Sc₅PtSb₃ (No. 193); DFT-PBE; unit-cell edge length a: 8.721 Å; unit cell dimension c: 5.958 Å; ρ_calc: 6.645 g/cc; average nearest-neighbour interatomic distance: 2.879 Å; shortest Sc–neighbor distance in the first coordination shell: 2.736 Å; longest Sc–X distance (X = first-shell neighbor): 3.177 Å
HfZrTiN₃ (No. 156); WC; electronic density of states near the Fermi level (within about 0.4 eV): 0.353 states/eV per atom
Sr₃Ru₂SnO₉ (No. 65); DFT-PBE; E_f: -1.90 eV/atom
InGaAlP3 (Cm), +0.75% biaxial strain in the (100) plane; PET-OMat-S (machine-learned potential); strain energy per atom: 1.216 meV/atom; average in-plane stress (tensile positive): 1.133 GPa